{"formula": "Na2HgSiSeTe3", "sg": "Cm, No. 8", "xc": "r2SCAN", "remark": "doubtful", "hole effective mass mh* harmonically averaged over directions [m_0]": 0.741}
{"formula": "Nb2Co3Rh3", "sg": "Fmmm", "xc": "r2SCAN", "volume [Å^3/atom]": 13.2}
{"formula": "Mg2La2Pd", "sg": "I4/mmm, No. 139", "xc": "HSEsol", "wavenumber of the lowest-lying optical phonon at the Brillouin zone centre (negative if imaginary) [cm-1]": 51.70}
{"formula": "Ga2PSb", "sg": "R3m, No. 160", "case": "+2.4% biaxial strain parallel to (0001)", "xc": "r2SCAN", "ε⊥ (normal to the (0001) plane) [%]": -1.011}
{"formula": "RbNaZn2Sb2", "sg": "P-3m1, No. 164", "xc": "PBEsol", "remark": "doubtful", "average high-frequency dielectric constant": 15.55, "directionally averaged lattice thermal conductivity κL at 300 K [W/mK]": 1.541, "phonon thermal conductivity perpendicular to the c-axis at 300 K [W/mK]": 2.100, "c-axis lattice thermal conductivity at 300 K [W/mK]": 0.424, "directionally averaged lattice thermal conductivity at 300 K without isotope scattering [W/mK]": 1.554, "n_avg (long-wavelength limit, mean over directions)": 3.943}
{"formula": "CsBC", "sg": "P-6m2, No. 187", "xc": "PBEsol", "remark": "doubtful", "modulus of rigidity (Hill average) [GPa]": 80.54, "elastic tensor component C12 [GPa]": 102.7, "Poisson's ratio (Voigt–Reuss–Hill average)": 0.211, "speed of sound (longitudinal, polycrystalline) [km s⁻¹]": 6.099, "transverse sound velocity vt of the polycrystalline aggregate [km s⁻¹]": 3.692, "Debye temperature ΘD from the average sound velocity [K]": 497.2}
{"formula": "Au2MgZn", "sg": "P4/mmm, No. 123", "case": "using the Au2AgZn cell parameters", "xc": "r2SCAN", "electronic density of states near the Fermi level (within about 0.2 eV) [states/eV per atom]": 0.242}
{"formula": "wurtzite cadmium selenide", "case": "under 2 GPa", "experiment": "CdSe (P63mc) at ambient pressure: band gap = 1.7 eV (bulk)", "xc": "DD-RSH-CAM", "calculated Eg (direct) [eV]": 1.829}
{"formula": "AlPbTe3", "sg": "P-31m, No. 162", "xc": "HSE06", "calculated E_gap [eV]": 0.00}
{"formula": "Cs2SiCl4Br2", "sg": "I4/mmm", "xc": "PBEsol", "static dielectric constant ε0": 5.9}
{"formula": "HfZr2Cu", "sg": "P4/mmm, No. 123", "case": "+0.8% biaxial strain parallel to (001)", "xc": "r2SCAN+SOC", "calculated E_gap [eV]": 0.00}
{"formula": "HfV2MoO6", "sg": "R3", "xc": "HSE06", "remark": "doubtful: the run may have ended in a false, metastable or unconverged electronic or spin state", "calculated E_gap [eV]": 1.65}